Computed values

1. O replacing C in the TaC(001)/m-HfO$_2$(001)/TaC(001) MIM stack, within the electrode, d = 4.4 Å from interface 1, site with 6 Ta bonds, 7.5×10¹³ cm^-2: GGA-PBEsol (remark: one site in one model) Bader charge of the O atom -1.39 e
2. O_i in the Mo(110)-electrode/amorphous Al$_2$O$_3$/Mo(110)-electrode stack with 6.2 nm⁻² of excess O, in the electrode, 3.3 Å from interface 1, 8.9×10¹³ cm⁻²: HSE (remark: one site in one model) Bader charge of the O atom -1.32 e
3. interstitial O in a stack of amorphous SiO2 between TiN(001) electrodes with 1.7 more O per nm², 2.2 Å inside the electrode from interface 1, 8.6×10¹³ per cm²: HSE (remark: one site in one model; the defect moves or rebonds away from this site) Bader charge of the O atom -1.46 e
4. O-for-N substitution in the TaN(001)/a-HfO$_2$/TaN(001) stack (excess O: 4.8 nm⁻²), within the electrode, d = 4.4 Å from interface 1, site with 6 Ta bonds, 8.0×10¹³ cm^-2: HSE (remark: one site in one model) Bader charge of the O atom -1.45 e
5. interstitial O atom in a TiN(001)/amorphous ZrO$_2$/TiN(001) structure with 5.2 O/nm² added, in the electrode, 2.3 Å from interface 1, 8.6×10¹³ cm⁻²: HSE (remark: one site in one model; the defect moves or rebonds away from this site) Bader charge of the O atom -1.44 e
6. H-terminated GaN(0001)-(2×2) with N adatoms, neutral O atom on N's site, lateral cell area of 1.05 nm²: r2SCAN+rVV10 (remark: includes a rearrangement of the surface; the polar slab has an unscreened field) Bader charge of the O atom (in an adatom's place) -1.27 e
7. interstitial O atom in a TiN(001)/amorphous Ta$_2$O$_5$/TiN(001) structure with 5.2 O/nm² added, in the electrode, 2.3 Å from interface 1, 8.6×10¹³ cm⁻²: LAK (remark: one site in one model; the defect moves or rebonds away from this site) Bader charge of the O atom -1.44 e
8. monoclinic Al$_7$BN$_8$ (No. 8), O at an interstitial site, ordered alloy: r²SCAN (remark: the guest may have taken a host atom's site; this charge state isn't settled) Bader charge of the O atom (defect charge +2) -1.73 e